DFT results

With DFT-PBEsol, we obtain for the Zr adatom on Al-terminated D023 Al3Zr(101) (bulk-terminated, minimum-surface-energy termination) (remark: not checked against measurements; its lowest form is Zr on Al's site plus Al adatom; uses lower magnetic states in which it wasn't relaxed) an effective formation energy at 300 °C relative to the stoichiometric bulk crystal of 1.63 eV.

Calculations on a vacant silicon site in tetragonal pentamolybdenum trisilicide (Mo5Si3) (I4/mcm) with DFT-r2SCAN (remark: this method missed its lab check on diffusion in compounds) yield a defect formation energy (effective), E_f^eff, for the on-stoichiometry crystal at 300 °C of 1.52 eV.

Calculations on an aluminum interstitial in rhombohedral Al5 Mo1 (R-3c) with DFT-PBEsol (remark: not checked against measurements) yield a defect formation energy (effective), E_f^eff, for the on-stoichiometry crystal at 300 °C of 4.49 eV.

With DFT-PBEsol, we obtain for the Al vacancy on Al/Y-terminated C15 Al2Y(110) (ideal cut, lowest-energy termination) (remark: not checked against measurements; its lowest form is Y vacancy plus Y on Al's site; this ideal face wouldn't be stable in equilibrium) an effective formation energy at 300 °C relative to the stoichiometric bulk crystal of 0.67 eV.

With RPBE, we obtain for a vacant Ni site at the Si-terminated (101) facet of NiSi (structure type MnP) (surface atoms displaced to the lowest-energy structure found in the as-cut cell) (remark: not checked against measurements; may depend on the cell's size; this form of the face wouldn't be stable in equilibrium) an effective formation energy at 300 °C relative to the stoichiometric bulk crystal of -0.17 eV.

With RPBE, we obtain for the Si vacancy on Si-terminated C49 HfSi2(021) (top atoms shifted to the lowest form found in the cut's own cell) (remark: not checked against measurements; uses lower magnetic states in which it wasn't relaxed) an effective formation energy at 300 °C relative to the stoichiometric bulk crystal of 1.00 eV.

With RPBE, we obtain for the Al adatom on Al/Sc-terminated L12 Al3Sc(100) (ideal cut, lowest-energy termination) (remark: not checked against measurements) an effective formation energy at 300 °C relative to the stoichiometric bulk crystal of 1.13 eV.

With DFT-r2SCAN, we obtain for interstitial Cu in CuAl (C2/m) (cell with β = 125°) (remark: not checked against measurements) a defect formation energy (effective), E_f^eff, for the on-stoichiometry crystal at 300 °C of 0.53 eV.

With RPBE, we obtain for the Si vacancy on the Ni/Si-terminated (111) surface of L1_2 Ni3Si (bulk-terminated surface) (remark: not checked against measurements; its lowest form is Ni vacancy plus Ni on Si's site; uses lower magnetic states in which it wasn't relaxed) an effective formation energy at 300 °C relative to the stoichiometric bulk crystal of 1.41 eV.

Calculations on the Rh vacancy on the Al/Rh-terminated (110) surface of CsCl-type RhAl (bulk-terminated surface) with RPBE (remark: not checked against measurements) yield an effective formation energy at 300 °C relative to the stoichiometric bulk crystal of 0.93 eV.

Calculations on interstitial Al in RuAl (Pm-3m) with DFT-r2SCAN (remark: not checked against measurements; its lowest form is Al on Ru's site plus Ru interstitial; uses lower magnetic states in which it wasn't relaxed) yield a defect formation energy (effective), E_f^eff, for the on-stoichiometry crystal at 300 °C of 5.19 eV and a binding energy E_b for Al on Ru's site and Ru interstitial (energy cost of separating the pair) of 0.99 eV.

Calculations on interstitial Al in Re2Al (I4/mmm) with DFT-PBEsol (remark: not checked against measurements) yield a defect formation energy (effective), E_f^eff, for the on-stoichiometry crystal at 300 °C of 7.42 eV.

Calculations on an adatom of silicon on the Fe2P-type Pd2Si(0001) surface terminated by both Pd and Si atoms (bulk-terminated, minimum-surface-energy termination) with RPBE (remark: not checked against measurements; the crystal distorts easily, so it may depend on the cell) yield an effective formation energy at 300 °C relative to the stoichiometric bulk crystal of 0.63 eV.

Calculations on the Si adatom on the Si-terminated (011) surface of MnP-type RhSi (bulk-terminated, minimum-surface-energy termination) with RPBE (remark: not checked against measurements) yield an effective formation energy at 300 °C relative to the stoichiometric bulk crystal of 0.45 eV.

With DFT-PBEsol, we obtain for V_Si on the Si/Zr-terminated (001) surface of CrB-type ZrSi (bulk-terminated surface) (remark: not checked against measurements; may depend on the cell's size; this ideal face wouldn't be stable in equilibrium) an effective formation energy at 300 °C relative to the stoichiometric bulk crystal of 1.71 eV.

Calculations on Ti_ads on Si-terminated C49-TiSi2(021) (bulk-terminated surface) with RPBE (remark: not checked against measurements; uses lower magnetic states in which it wasn't relaxed; another, rearranged cut of this plane is lower; this ideal face wouldn't be stable in equilibrium) yield an effective formation energy at 300 °C relative to the stoichiometric bulk crystal of 1.29 eV.

Calculations on Lu–vacancy pair on the Al sublattice in cubic Al3 Lu1 (Pm-3m) with DFT-r2SCAN (remark: this method missed its lab check on diffusion in compounds) yield a defect formation energy (effective), E_f^eff, for the on-stoichiometry crystal at 300 °C of 3.30 eV.

With DFT-r2SCAN, we obtain for an isolated Si adatom on C40-phase TaSi2(11-20) with mixed Si/Ta termination (bulk-terminated, minimum-surface-energy termination) (remark: not checked against measurements; this ideal face wouldn't be stable in equilibrium) an effective formation energy at 300 °C relative to the stoichiometric bulk crystal of -0.48 eV.

With DFT-PBEsol, we obtain for Lu–vacancy pair on the Si sublattice in orthorhombic lutetium monosilicide (LuSi) (Cmcm) (remark: the same calculation in r2SCAN missed its lab check on diffusion in compounds) a defect formation energy (effective), E_f^eff, for the on-stoichiometry crystal at 300 °C of 5.31 eV.

With DFT-r2SCAN, we obtain for V_Al on the Al-terminated D0_22 Al3Hf(101) surface (bulk-terminated, minimum-surface-energy termination) (remark: not checked against measurements) an effective formation energy at 300 °C relative to the stoichiometric bulk crystal of 0.17 eV.

Calculations on Os–vacancy pair on the Al sublattice in cubic Al1 Os1 (Pm-3m) with DFT-r2SCAN (remark: this method missed its lab check on diffusion in compounds; its lowest form is Os vacancy plus 2 × Os on Al's site; uses lower magnetic states in which it wasn't relaxed) yield a defect formation energy (effective), E_f^eff, for the on-stoichiometry crystal at 300 °C of 2.36 eV.

With RPBE, we obtain for the aluminum vacancy at the aluminum/lithium-terminated (110) face of Al3Li in the L12 structure (surface atoms displaced to the lowest-energy structure found in the as-cut cell) (remark: not checked against measurements; this form of the face wouldn't be stable in equilibrium) an effective formation energy at 300 °C relative to the stoichiometric bulk crystal of 0.13 eV.

Calculations on a ruthenium interstitial in cubic ruthenium monosilicide (RuSi) (Pm-3m) with DFT-r2SCAN (remark: not checked against measurements) yield a defect formation energy (effective), E_f^eff, for the on-stoichiometry crystal at 300 °C of 8.30 eV.

Calculations on the Al vacancy on Al/Ni-terminated D513 Ni2Al3(01-11) (bulk-terminated, minimum-surface-energy termination) with DFT-r2SCAN (remark: not checked against measurements; its lowest form is Ni vacancy plus Ni on Al's site; a lower form of the defect may exist; this ideal face wouldn't be stable in equilibrium) yield an effective formation energy at 300 °C relative to the stoichiometric bulk crystal of 1.60 eV.

Calculations on an adatom of ruthenium on the Os2Al3-type Ru2Al3(112) surface terminated by both Al and Ru atoms (bulk-terminated, minimum-surface-energy termination) with DFT-r2SCAN (remark: not checked against measurements; uses lower magnetic states in which it wasn't relaxed; this ideal face wouldn't be stable in equilibrium) yield an effective formation energy at 300 °C relative to the stoichiometric bulk crystal of 1.05 eV.

With DFT-PBEsol, we obtain for the Si vacancy on Pt-terminated I4/mmm Pt2Si(101) (bulk-terminated, minimum-surface-energy termination) (remark: not checked against measurements; this ideal face wouldn't be stable in equilibrium) an effective formation energy at 300 °C relative to the stoichiometric bulk crystal of 1.96 eV.

With DFT-r2SCAN, we obtain for a silicon interstitial in tetragonal ditantalum silicide (Ta2Si) (I4/mcm) (remark: not checked against measurements) a defect formation energy (effective), E_f^eff, for the on-stoichiometry crystal at 300 °C of 5.33 eV.

Calculations on complex of one Al atom on an V site and one V vacancy in tetragonal vanadium trialuminide (Al3V) (I4/mmm) (D0₂₂ phase) with DFT-r2SCAN (remark: this method missed its lab check on diffusion in compounds; uses lower magnetic states in which it wasn't relaxed) yield a defect formation energy (effective), E_f^eff, for the on-stoichiometry crystal at 300 °C of 3.36 eV.

With RPBE, we obtain for the Al adatom on Al/Au-terminated P21/m AuAl(10-1) (ideal cut, lowest-energy termination, cell with β = 92°) (remark: not checked against measurements; may depend on the cell's size; this ideal face wouldn't be stable in equilibrium) an effective formation energy at 300 °C relative to the stoichiometric bulk crystal of -0.10 eV.

Calculations on the Hf vacancy on the Al/Hf-terminated (111) surface of CrB-type HfAl (bulk-terminated, minimum-surface-energy termination) with RPBE (remark: not checked against measurements; its lowest form is Al vacancy plus Al on Hf's site) yield an effective formation energy at 300 °C relative to the stoichiometric bulk crystal of 0.75 eV.

Calculations on Co-Si divacancy in CoSi2 (Fm-3m) with RPBE (remark: the same calculation in r2SCAN missed its lab check on diffusion in compounds) yield a defect formation energy (effective), E_f^eff, for the on-stoichiometry crystal at 300 °C of 2.66 eV.

With DFT-PBEsol, we obtain for a calcium interstitial in tetragonal Al4 Ca1 (I4/mmm) (remark: not checked against measurements) a defect formation energy (effective), E_f^eff, for the on-stoichiometry crystal at 300 °C of 3.64 eV.